DFT results

compound  system  method  remark  thermodynamic threshold (T = 0 K) [eV]
gas-phase dissociative electron attachment e⁻ + GeMe3(NHMe) → GeMe3 + NHMe⁻  -  PBE0-D3(BJ)//ωB97X-D3(BJ)  not checked against measurements  3.07
gas-phase dissociative electron attachment e⁻ + SiBr(OMe) → Si(OMe)⁻ + Br  -  ωB97M-V//ωB97X-D3(BJ)  not checked against measurements  3.61
gas-phase dissociative ionization e⁻ + AuMe(CO) → AuMe + CO⁺ + 2 e⁻  -  CCSD(T)//ωB97X-D3(BJ)  not checked against measurements  15.36
YBr2 + Br⁺ + 2e⁻ channel in the electron ionization of gas-phase YBr3  -  r2SCAN-D4//ωB97X-D3(BJ)  not checked against measurements  16.53
MoCl3 + S⁺ + 2e⁻ channel in the electron ionization of gas-phase MoSCl3  -  ωB97M-V//ωB97X-D3(BJ)  not checked against measurements  14.14
gas-phase dissociative electron attachment e⁻ + ZnH(hmds) → Zn(hmds)⁻ + H  hmds: bis(trimethylsilyl)amido  r2SCAN-D4//ωB97X-D3(BJ)  not checked against measurements  1.74
gas-phase dissociative electron attachment e⁻ + BH2(SiMe3) → BH(SiMe3)⁻ + H  -  PBE0-D3(BJ)//ωB97X-D3(BJ)  not checked against measurements  3.17
the gas-phase dissociative ionization e⁻ + ReO2Me → ReO2 + CH3⁺ + 2 e⁻  -  ωB97M-V//ωB97X-D3(BJ)  not checked against measurements  13.20